First-principles data

Compound	Symmetry	Case	Theory	Remark	Result
aminated monoclinic HfO2(001) with bridging NH2 and OH densities of 3.8 and 3.8 nm⁻²	-	etch step *Hf + *OH + HBr(g) → *Hf-Br + H2O(g) (HBr turning OH into H2O), lateral cell area of 1.06 nm²	HSE06-D3(BJ)//r²SCAN+rVV10	not checked against measurements; a lower path may exist; the surface is metastable, as it has a lower form	activation barrier (from the adsorbed state) 0.10 eV; transition-state energy (relative to the separated reactants) -0.28 eV
amorphous In-Ga-Zn-O (In:Ga:Zn = 4:2:3)	-	Zn atom (neighbours O at 1.85, 1.90 and 1.95 Å; nearest metal Zn at 3.03 Å; 2.69 Å from the defect) at an O vacancy (charge +2; the missing O was bonded to 2 In, 1 Ga and 1 Zn; nearest metals Ga at 2.1 Å, In at 2.4 Å, In at 2.5 Å, Zn at 2.7 Å and In at 3.0 Å)	r²SCAN ΔSCF	not checked against measurements; a learned potential made the glass; without the cell's charged background, about 0.2 eV higher per unit of positive charge	core-level Zn 2p binding-energy shift (relative to its element's mean in the defect-free film) 0.49 eV
gaseous SbCl2(OEt)⁺	-	doublet, cation of: dichloro(ethoxo)antimony	ωB97X-D3(BJ)	the ion is at best metastable	Sb-Cl distance (center to ligand) 2.281 Å; Sb-O distance 2.174 Å; Cl-Sb-Cl angle 98 degrees; smallest Cl-Sb-O angle 87 degrees; largest Cl-Sb-O angle 93 degrees
amorphous In-Ga-Zn-O (In:Ga:Zn = 2:1:2)	-	H atom (of a hydroxyl; nearest O at 1.005 and 1.58 Å; its O has In at 2.12 Å (which has 6 O), Zn at 2.15 Å (5 O), In at 2.34 Å (6 O)) at interstitial H (charge +1; as a hydroxyl; nearest metals In at 2.5 Å, In at 2.7 Å, In at 2.8 Å, Zn at 2.8 Å and In at 2.9 Å)	LAK on r²SCAN geometries	such values missed their lab check, which had only other elements; a learned potential made the glass; includes a lasting rearrangement of the glass	quadrupole coupling C_Q of ²H 0.175 MHz; field-gradient asymmetry η 0.04
β-Ga2O3 (C2/m) with Cl on 2.78% of the O sites (1.6×10²¹ cm⁻³)	-	periodic array of neutral dopants, site beside 3 Ga (1 of them tetrahedral), at the undoped r2SCAN lattice, site symmetry m, no spin-orbit coupling	HSE06 on r²SCAN geometries	this method missed its lab check	theoretical change in the band gap on doping (between the host-like band edges) -0.162 eV
Si0.5Ge0.5(100)-(2×1) with its dimer atoms each bearing one Cl	-	etch step Cl2(g) → Cl (held as an anion, near the surface but with no covalent bond to it) + Cl (on the site's own Si and its neighbour Ge), with the surface's Si-Ge parted (the first reaction of Cl2 near the Si-Si back bond of (*Ge)(*GeCl)(*Si)SiCl), lateral cell area of 1.22 nm²	r²SCAN+rVV10	one random arrangement of the alloy	Cl-Cl distance at the transition state (a bond that the reaction breaks) 2.12 Å; lower bound on the transition state's imaginary frequency 79 cm-1
bare (110)-oriented molybdenum surface	-	Si atom (bonded to 2 H and N, and to 2 Mo of the surface; one of 2 alike) of intact adsorbed trisilylamine, surface coverage 0.89 nm⁻²	r²SCAN ΔSCF on r²SCAN+rVV10 geometries	not checked against measurements; partly dissociated, with a bond stretched by over 18%; at best metastable, as a reacted form is lower	core-level Si 2p3/2 binding-energy shift (relative to Si bonded to 3 H and N in gaseous SiH3(NSi2H6), after adding the adsorbate-free surface's work function) -1.99 eV; initial-state part of the Si 2p3/2 shift (relative to Si bonded to 3 H and N in gaseous SiH3(NSi2H6), after adding the adsorbate-free surface's work function) 1.08 eV; final-state (screening) part of the Si 2p3/2 shift (relative to Si bonded to 3 H and N in gaseous SiH3(NSi2H6), after adding the adsorbate-free surface's work function) -3.07 eV
amorphous In-Ga-Zn-O (In:Ga:Zn = 1:4:1)	-	O atom (neighbours Ga at 1.82 Å (which has 3 O), Ga at 1.84 Å (4 O); 2.78 Å from the defect) at an O vacancy (charge 0; the missing O was bonded to 1 In and 2 Ga; nearest metals Ga at 1.6 Å, Ga at 1.7 Å, In at 2.0 Å, Ga at 3.0 Å and Ga at 3.3 Å)	LAK on r²SCAN geometries	such values missed their lab check; a learned potential made the glass	quadrupole coupling C_Q of ¹⁷O 5.08 MHz; field-gradient asymmetry η 0.23
wurtzite AlN with 8.33% Sc on the cation sublattice	-	(0001) growth plane, +3% biaxial strain, disorder represented by a single quasi-random Al44Sc4N48 supercell	r2SCAN	not checked against measurements	longitudinal sound speed along c at open circuit 9.83 km/s
substitutional Rh at the Ni site 4.0 Å below the Ni/Si-terminated NiSi(111) surface	-	indices refer to a cell with b < a < c	rev-vdW-DF2	this method missed its lab check on pure metals	substitution energy (Rh taken from solid Rh, Ni returned to ferromagnetic solid Ni) -0.44 eV
substrate-free film comprising 2 (111) cation planes of the cubic ZrO2 crystal (P-43m)	-	clean slab	r²SCAN+rVV10	not checked against measurements; the film left that phase as it relaxed, and what it became depends on the search	excess stress per face along the cell's 7.22 Å edge (positive if tensile) 5.00 N/m; excess stress per face perpendicular to the cell's 7.22 Å edge (positive if tensile) 5.25 N/m; magnitude of the shear excess stress per face along the cell's 7.22 Å edge 0.24 N/m
bare TiN(100) slab	-	reaction [C5H9O2]* + Ru(tmm)(CO)3 → [C5H9O2]Ru(tmm)(CO)2* + CO (Ru(tmm)(CO)3 = tricarbonyl(trimethylenemethane)ruthenium) at a full inhibitor layer of pivalic acid (bound by tBuCOOH → C5H9O2* + ½ H2; 3.9 per nm²), lateral cell area: 1.78 nm²	optB88-vdW//r²SCAN+rVV10	not checked against measurements; from a constrained structure, not a true saddle; its electronic state is in doubt; the reference layer relaxed to a lower form	activation barrier (from the adsorbed state) 9.08 eV
wurtzite GaN	P63mc	O on N's site next to a vacancy of Ga, charge 0, spin 1, about Cs symmetry, nucleus: N with 3 Ga at 1.92 to 1.93 Å, with the most spin, mean of 2 alike	r²SCAN on HSE06 geometries	the ground state is unsure	quadrupole coupling eQVzz/h of ¹⁴N 3.64 MHz; net spin on the atom (in its Voronoi cell) 0.778 electrons
clean (110) surface of RuAl	-	surface Ru atom (bonded to 6 Al and 4 Ru, and to B and Cl of the adsorbate; 0.1 Å above the adsorbate-free surface's top heavy atom; one of 2 alike) beside reacted BCl3 (split into BCl2 (on Ru) and Cl (on Al and Ru)), surface coverage 1.00 nm⁻²	r²SCAN ΔSCF on r²SCAN+rVV10 geometries	its lab check passed, but had no case like this; other products may be lower	core-level Ru 3d5/2 binding-energy shift (relative to the substrate's own line) 0.26 eV; initial-state part of the Ru 3d5/2 shift (relative to the substrate's own line) 0.27 eV; final-state (screening) part of the Ru 3d5/2 shift (relative to the substrate's own line) -0.01 eV
2×1-reconstructed clean Ge(001)	-	reaction BH3(g) → BH2* + H* (dissociative adsorption; BH2 goes to the Ge atom and H to the Ga atom) at the two atoms of one dimer (bare Ge and bare Ga), 2.56 nm² slab cell	transition-state theory on RPBE//r²SCAN+rVV10	r2SCAN+rVV10 missed its lab check on barriers	log10 of the rate constant of crossing the barrier in s⁻¹ (from the adsorbed state, 300 °C) 7.4; log10 of the rate constant of crossing the barrier in s⁻¹ (from the adsorbed state, 400 °C) 8.3; log10 of the rate constant of crossing the barrier in s⁻¹ (from the adsorbed state, 500 °C) 8.9
amorphous SiO2 with 4.1 OH groups per square nanometer	-	reaction O-H* + O-Zr(NMe2)3* → (O)2Zr(NMe2)2* + HNMe2 (later ligand exchange; following O-H* + Zr(NMe2)4 → O-Zr(NMe2)3* + HNMe2; the grafted Zr is bonded to one O of the surface), 1.45 nm² slab cell	transition-state theory on ωB97M-V//r²SCAN+rVV10	r2SCAN+rVV10 missed its lab check on barriers; may be largely strain; one patch of a glass that a learned potential made	log10 of the rate constant of crossing the barrier in s⁻¹ (100 °C) 11.0; log10 of the rate constant of crossing the barrier in s⁻¹ (200 °C) 11.3; log10 of the rate constant of crossing the barrier in s⁻¹ (300 °C) 11.5; log10 of the rate constant of crossing the barrier in s⁻¹ (400 °C) 11.7
I41/amd TiO2 (anatase) as a freestanding (100) slab 12 cation layers thick	-	clean slab	r²SCAN+rVV10	not checked against measurements	mean cation Bader charge in cation layer 7 (counted from the face with the higher vacuum level) 2.36 e; mean cation Bader charge in cation layer 8 (counted from the face with the higher vacuum level) 2.36 e; mean cation Bader charge in cation layer 9 (counted from the face with the higher vacuum level) 2.36 e; mean cation Bader charge in cation layer 10 (counted from the face with the higher vacuum level) 2.36 e; mean cation Bader charge in cation layer 11 (counted from the face with the higher vacuum level) 2.33 e; mean cation Bader charge in cation layer 12 (counted from the face with the higher vacuum level) 2.28 e
polar orthorhombic (Pca21) ZrO2 with Y on 6.25% of the cation sites and compensating vacancies on 1.56% of the O sites	-	(111) film at +2% biaxial strain, one quasi-random Zr30Y2O63 cell, single domain, axis 1 the long one and 3 along the polarization as counted from fluorite	LDA	not checked against measurements	elastic constant C44 74 GPa; elastic constant C55 61 GPa; elastic constant C66 93 GPa
monoclinic (P21/c) ZrO2 with Er on 6.25% of the cation sites and compensating vacancies on 1.56% of the O sites	-	clamped to the polar phase's (001) plane at +2% biaxial strain, in its own lowest orientation, one quasi-random Zr30Er2O63 cell	r2SCAN	not checked against measurements	shortest edge of the pseudocubic cell 5.188 Å; middle edge of the pseudocubic cell 5.191 Å; longest edge of the pseudocubic cell 5.400 Å
Cu2O(100) with 5.6 bridging OH per nm² (a model of copper's native oxide)	-	reaction O-H* + AlMe3 → O-AlMe2* + CH4 (AlMe3 = trimethylaluminium), 1.43 nm² cell, gas at 10 Pa	transition-state theory on r²SCAN+rVV10	this method missed its lab check on sticking probabilities	log10 of the net rate per site in s⁻¹, ignoring competing reactions (150 °C) 4.5; log10 of the net rate per site in s⁻¹, ignoring competing reactions (250 °C) 4.4; log10 of the net rate per site in s⁻¹, ignoring competing reactions (350 °C) 4.4; log10 of the net rate per site in s⁻¹, ignoring competing reactions (450 °C) 4.3
AlAs coherently strained to GaAs(001)	-	at interface 2	r2SCAN	the same calculation in HSE06 missed its lab check	valence band offset (VBM of GaAs less that of AlAs) 0.52 eV
the gas-phase ligand exchange MoO2F2 + Al(C2H5)3 → MoO2(C2H5)F + Al(C2H5)2F	-	-	ωB97M-V//ωB97X-D3(BJ)	not checked against measurements	reaction enthalpy at 298 K -88.4 kJ/mol; Gibbs energy of reaction at 100 °C and 1 bar -96.2 kJ/mol; Gibbs energy of reaction at 200 °C and 1 bar -98.4 kJ/mol; Gibbs energy of reaction at 300 °C and 1 bar -100.7 kJ/mol; Gibbs energy of reaction at 400 °C and 1 bar -103.0 kJ/mol
gaseous Ge2H6⁻	-	doublet, anion of: digermane	ωB97X-D3(BJ)	the ion is at best metastable	highest Hirshfeld spin population on one lone H on the central Ge 0.12; Hirshfeld spin population on the germyl ligand 0.50
gaseous SbO2F	-	name: fluorodioxoantimony	PBE0-D3(BJ)//ωB97X-D3(BJ)	not checked against measurements	vertical ionization energy 11.84 eV; adiabatic ionization energy 11.39 eV; vertical electron affinity 2.09 eV; adiabatic electron affinity 3.48 eV; anion vertical detachment energy 4.07 eV
intermediate in the aqueous cleavage of the Sn-O bond of Sn(OH)3-OSn(OH)2CH3 (a cluster model of a tin-oxo resist) by HF2⁻	-	3 further explicit waters, etchant at 1 mol/L, a path on which the metal first binds the new group; at this point: with the bond whole and a new group other than water on the metal	ωB97M-V/SMD//B3LYP-D4	-	Sn-O Wiberg bond order (bond to the leaving group) 0.34; intrinsic atomic orbital charge on the central Sn 1.98 e; intrinsic atomic orbital charge on the leaving O -0.85 e; Sn-F Wiberg bond order (new bond) 0.45
Al-terminated CsCl-type NiAl(100) with 3.8 O atoms per nm², deposited at random and annealed	-	arithmetic mean, n = 2 samples, simulation cell 131 Å² in area	LAK + Boltzmann transport	the same calculation in r2SCAN missed its lab check on pure metals	diffuseness 1 - p of electron scattering (share of drift momentum lost, 0 if specular) 0.782; added resistivity times thickness per surface of a thick film 8.82 μΩ cm nm
a-In-Ga-O (cation ratio In:Ga = 1:2)	-	In atom (bonded to 6 O; 2.59 Å from the defect) at interstitial H (charge +1; as a hydroxyl; nearest metals Ga at 2.5 Å, In at 2.6 Å, In at 2.6 Å, In at 2.9 Å and In at 2.9 Å)	HSE06 on r²SCAN geometries	such values missed their lab check, which had only other elements; a learned potential made the glass; includes a lasting rearrangement of the glass; the sign means little, as η is near 1	quadrupole coupling C_Q of ¹¹⁵In 219 MHz
a-In-Zn-O (cation ratio In:Zn = 1:2)	-	O vacancy (charge +1; the missing O was bonded to 4 In; nearest metals In at 1.9 Å, In at 2.0 Å, In at 2.5 Å, Zn at 2.9 Å and In at 3.0 Å)	HSE06	not checked against measurements; a learned potential made the glass; it may ionize in a larger cell	energy relative to the mean of the two neighbouring charge states (positive if this form is never stable) 0.32 eV
monoclinic (P21/c) Hf0.5Zr0.5O2 with B on 6.25% of the cation sites and compensating vacancies on 1.56% of the O sites	-	stress-free, one quasi-random Hf15Zr15B2O63 cell	HSE06	not checked against measurements	shortest edge of the pseudocubic cell 5.133 Å; middle edge of the pseudocubic cell 5.162 Å; longest edge of the pseudocubic cell 5.323 Å
Me2NH on bare Cu(111)	-	undissociated, 1.14 molecules/nm²	r²SCAN+rVV10	-	deformation energy of the surface 0.09 eV; deformation energy of the adsorbate 0.02 eV; interaction energy of the deformed adsorbate and surface -1.17 eV; nonlocal dispersion term of the adsorption energy -0.33 eV
reaction 3 AlH3(N(CH3)3)(g) + 1/2 [Cu(Me-amd)]2(g) → CuAl2(s) + AlH2(Me-amd)(g) + 3 N(CH3)3(g) + 7/2 H2(g)	-	Me-amd: N,N'-dimethylacetamidinate	rev-vdW-DF2	this method missed its lab check, putting depositions too far uphill	electronic reaction energy -1.57 eV; reaction free energy with each gas at 1 bar (200 °C) -4.25 eV; reaction free energy with each gas at 1 bar (300 °C) -4.77 eV; reaction free energy with each gas at 1 bar (400 °C) -5.29 eV
gas-phase dissociation SiMe(NCO) → SiMe + NCO	-	-	B2GP-PLYP-D3(BJ)//ωB97X-D3(BJ)	not checked against measurements	bond dissociation energy at 0 K 4.91 eV